Calculated properties

octafluorocyclobutane adsorbed on bare β-Si3N4(0001), coverage 0.67 per nm², reacted: split into C4F5 (on N and Si) and 3 × F (on Si), 3 C-F bonds opened
functional: RPBE-D3//r²SCAN+rVV10
remark: not checked against measurements; the surface is metastable, as it has a lower form; other products may be lower
reactive adsorption energy from the gas (negative if exothermic): -6.39 eV

polar orthorhombic (Pca21) HfO2 with La on 12.5% of the cation sites and compensating vacancies on 3.12% of the O sites, with the dopants filling adjacent cation planes in turn, normal to the polar phase's b axis, stress-free, Hf28La4O62 cell, uniform polarization reversal with the polar and spacer layers swapping roles
functional: r²SCAN+rVV10
remark: not checked against measurements; the band's highest image may be no saddle
switching barrier: 88.9 meV per formula unit

α-alumina (R-3c, No. 167), tungsten-on-aluminum substitution, net spin 0 μB at charge +3 and 1 μB at charge +2
functional: HISS
remark: a lower state was found; this method missed its lab check
transition level above valence band (+3/+2): 2.68 eV
transition level below conduction band (+3/+2): 6.76 eV

polar orthorhombic (Pca21) Hf0.5Zr0.5O2 with Mg on 6.25% of the cation sites and Nb on 12.5% of the cation sites, stress-free, one quasi-random Hf13Zr13Nb4Mg2O64 cell, single domain, axis 1 the long one and 3 along the polarization as counted from fluorite
functional: r²SCAN
remark: not checked against measurements
piezoelectric constant d33: -1.7 pm/V
piezoelectric constant d31: -7.5 pm/V
piezoelectric constant d32: -2.2 pm/V
piezoelectric constant d15: -5.0 pm/V
piezoelectric constant d24: 8.5 pm/V
piezoelectric constant d33,f of a clamped film (along c): -4.03 pm/V

m-zirconia, strontium-on-zirconium substitution, net spin 1 μB at charge +1 and 0 μB at charge 0
functional: HISS + one-dimensional multiphonon theory with HSE06 coupling
remark: the same atoms are lower as another defect; the host also self-traps holes; near or past the s-wave limit, so it only shows fast capture; such values missed their lab check badly, and real capture can be far faster
direct multiphonon capture cross-section at 300 K (hole capture at charge 0): 1.9e-14 cm²

otherwise H-covered C(001)-2×1 (diamond), reaction C2H2(g) → C2H2* (addition to dangling bonds; one C atom bonds to the bare site) at a bare C atom, a neighbouring C bears H, 1.01 nm² cell
functional: r²SCAN+rVV10
remark: not checked against measurements
adsorption energy before reaction (negative if bound): -0.23 eV
reaction energy (from the separated reactants to the product): -1.50 eV

amorphous HfO2 bearing 6.7 OH groups per square nanometer, I atom (bonded to Ti, and to Hf of the surface) of intact adsorbed TiI4, coverage 0.84 per nm²
functional: r²SCAN ΔSCF on r²SCAN+rVV10 geometries
remark: its lab check passed, but had no case like this; one small patch, and a learned potential made the glass
core-level I 3d5/2 binding energy (from the vacuum level of the adsorbate-free surface, calibrated to one measured line): 623.44 eV

the gas-phase dissociative electron attachment e⁻ + InCl2(hfac) → InCl2⁻ + hfac, hfac: hexafluoroacetylacetonato
functional: B2GP-PLYP-D3(BJ)//ωB97X-D3(BJ)
remark: not checked against measurements
thermochemical threshold energy at 0 K: 0.62 eV

the reaction WCl5* + Si(CH3)3* → WCl4* + SiCl(CH3)3* on W(110)
functional: harmonic transition-state theory on rev-vdW-DF2
remark: this method missed its lab check on barriers; only an estimate, as no saddle converged
log10 of the forward rate constant in s⁻¹ (200 °C, per site at unit coverages): -10.4
log10 of the forward rate constant in s⁻¹ (300 °C, per site at unit coverages): -5.8
log10 of the forward rate constant in s⁻¹ (400 °C, per site at unit coverages): -2.5
log10 of the backward rate constant in s⁻¹ (300 °C, per site at unit coverages): -1.4

HfO2/SiO2 on Si(001), Si atom (bonded to 4 Si at 2.36 to 2.39 Å; 5.6 Å from the defect's centre; 1.8 Å into the Si from the Si/SiO2 interface at the channel's upper face) at interstitial H (charge -1; 1.4 Å into the amorphous SiO2 from the Si/SiO2 interface at the channel's upper face) in a stack
functional: r²SCAN ΔSCF on HSE06 geometries
remark: atoms' shifts narrowly missed their lab check; one small model of the interface; the frozen core made Si's shifts 12% too large in test molecules
core-level Si 2p binding-energy shift (relative to the mean line inside the Si without the defect): -0.35 eV

a Mo vacancy near the interface of amorphous SiO2 on monolayer MoS2, 3.1 Å into the monolayer MoS2 from interface 1, at a site bonded to 6 S
functional: HSE06+D3(BJ)
remark: one site in one model; one charge is only metastable; includes a wider rearrangement of the stack; the carrier is trapped on other atoms nearby; not converged with the cell's size; a broken-symmetry spin state; this method missed its lab check
vertical level above valence band of monolayer MoS2 (charge -2 to -3): 2.80 eV
relaxation energy after the vertical transition (charge -2 to -3): 0.35 eV
vertical level above valence band of monolayer MoS2 (charge -3 to -2): 2.45 eV
relaxation energy after the vertical transition (charge -3 to -2): 0.00 eV
mass-weighted displacement ΔQ between the charge states (-2/-3): 3.0 amu^½ Å

anatase titanium dioxide (I41/amd, No. 141), vanadium-on-titanium substitution, charge +2, spin 1/2, about C1 symmetry, nucleus: V with 6 O at 1.69 to 2.09 Å, part of the defect, 2.09 Å from the atom with the most spin
functional: PBEsol on HSE06 geometries
remark: transition-metal guests' couplings missed their lab check; a lower, rearranged state exists
isotropic ⁵¹V hyperfine coupling a: -13.4 MHz
axial ⁵¹V hyperfine coupling b (A∥ = a + 2b): 0.94 MHz

Q³ α-cristobalite SiO2(101) surface (4.9 SiOH nm⁻²), band of the bend of OH bonded to Hf (mixed with the torsion of OH bonded to Si; one mode per cell) at the reacting site after the step O-HfCl2(OH)* + H2O → O-HfCl(OH)2* + HCl (earlier: HfCl4 binds at O-H and loses Cl as HCl, then H2O replaces the grafted group's Cl with OH, releasing HCl), 1.6 nm² cell
functional: rev-vdW-DF2
remark: not checked against measurements; the product may have lower forms; less sure, as it couples to atoms that were held
infrared intensity (per cell, field normal to the surface): 6.0 km/mol

AuAl2 (Fm-3m), fluorite-type structure, in shear on (111) along [11-2], other stresses relaxed
functional: RPBE
remark: past the first instability in r2SCAN
true shear stress (at 21% shear strain): 7.12 GPa
true shear stress (at 24.5% shear strain): 7.29 GPa
true shear stress (at 28% shear strain): 7.19 GPa
true shear stress (at 31.5% shear strain): 6.33 GPa

β-ZrF4(100) surface, ligand transfer F* + HCOOH → HCOO* + HF, which hands HCOO to a top Zr atom (originally bonded to 6 F), 1.54 nm² cell
functional: HSE06-D3(BJ)//r²SCAN+rVV10
remark: r2SCAN+rVV10 missed its lab check on barriers; the saddle may be that of another motion
activation barrier (from the adsorbed state): 1.33 eV
transition-state energy (relative to the separated reactants): -0.11 eV
reverse barrier (from the adsorbed products): 0.05 eV

bare TiN(100), surface N atom (bonded to 5 Ti, and to Al of the adsorbate; level with the adsorbate-free surface's top heavy atom) beside the adsorbed product of the step AlMe2Cl → AlMeCl* + Me*, coverage 0.86 per nm²
functional: r²SCAN on r²SCAN+rVV10 geometries
remark: the program warned about the relaxation's electronic state; the product may have lower forms
Bader charge of N (ground state): -1.98 e
Bader charge of N (with the core hole, counting its charge): -1.60 e

Ru(dmpd)2 adsorbed on Ru(10-15) precovered with 5.9 CO per nm², 1.69 nm² cell, dmpd: 2,4-dimethylpentadienyl
functional: optB88-vdW//rev-vdW-DF2
remark: the same calculation in rev-vdW-DF2 missed its lab check on clean surfaces; an adsorbed state may be short-lived; it binds differently on the clean surface
change in adsorption energy from the clean surface (positive if weaker): 1.09 eV

amorphous In-Ga-Zn-O (In:Ga:Zn = 1:2:1), In atom (bonded to 5 O at 2.10 to 2.21 Å), defect-free, quenched sample 8
functional: r²SCAN
remark: such values missed their lab check, which had only other elements; a learned potential made the glass
quadrupole coupling C_Q of ¹¹⁵In: 239 MHz
field-gradient asymmetry η: 0.26

Re_2 cluster on the clean GaAs(110) surface, lowest heaped or upright form
functional: r²SCAN+rVV10
shortest Re-Re distance within the cluster: 2.21 Å
shortest distance to a surface Ga atom: 2.36 Å
net Bader charge on the cluster: 0.15 e
net Hirshfeld spin moment on the cluster: 0.1 μB
adhesion energy against the free cluster frozen in this shape (positive if bound): 5.59 eV

O-vacancy defect near the HfO2(100) (orthorhombic)/Al2O3 (amorphous) interface, 0.8 Å into the orthorhombic HfO2 from interface 1, at a site bonded to 1 Al + 2 Hf
functional: r²SCAN
remark: one site in one model; shallow levels aren't counted; a charge that is stable in HSE06 wasn't tried in r2SCAN
stable charge with the Fermi level at the VBM of orthorhombic HfO2: 2 e
stable charge with the Fermi level at the CBM of orthorhombic HfO2: 0.00 e

amorphous In-Ga-Zn-O (In:Ga:Zn = 1:3:6), O atom (bonded to 4 Zn; 3.50 Å from the defect) at an O vacancy (charge +2; the missing O was bonded to 1 Ga and 2 Zn; nearest metals Zn at 1.8 Å, Ga at 2.4 Å, Zn at 2.5 Å, Zn at 2.7 Å and Ga at 2.8 Å)
functional: LAK on r²SCAN geometries
remark: such values missed their lab check; a learned potential made the glass; includes a lasting rearrangement of the glass
quadrupole coupling C_Q of ¹⁷O: -2.59 MHz

RuF5 on Ru/Si-terminated RuSi(110) (CsCl type) with 10.3 H/nm² precoverage, 0.97 nm² cell
functional: r²SCAN+rVV10//rev-vdW-DF2
remark: the same calculation in rev-vdW-DF2 missed its lab check on clean surfaces; the layer rearranges into a higher form than its reference, and a lower one may exist; it may split as it lands
adsorption energy (negative if bound): -4.64 eV

amorphous In-Ga-Zn-O (In:Ga:Zn = 3:1:2), Zn atom (bonded to 5 O; 3.76 Å from the defect) at an O vacancy with one H 2.0 Å away (charge -1; as H on metal; the missing O was bonded to 3 In; the metals nearest to the vacant site are In at 1.7 Å, In at 1.7 Å, In at 2.2 Å, Ga at 3.6 Å and Ga at 3.6 Å)
functional: r²SCAN
remark: not checked against measurements; a learned potential made the glass; metals trap two of the electrons, and in HSE06 such forms are almost never as stable as charge +1; without the cell's charged background, about 0.2 eV higher per unit of positive charge; with the core hole its sign may differ
initial-state Zn 1s binding-energy shift (relative to its element's mean in the defect-free film): -0.48 eV
initial-state Zn 1s binding-energy shift (relative to the same atom without the defect): -0.05 eV

unpassivated Cu2O(111) surface, top Cu atom (originally bonded to 1 O) carrying 1 Cl and 1 PMe3 (the surface has 1 H on its O atoms), 1.24 nm² cell
functional: r²SCAN+rVV10
remark: a state may be metastable; its electronic state is in doubt
Bader charge of the Cu atom: 0.48 e
total Bader charge of the ligands: -0.32 e
outward displacement of the Cu atom: 2.37 Å
length of the Cu atom's shortest bond to the surface: 2.06 Å
number of the Cu atom's remaining bonds to the surface: 1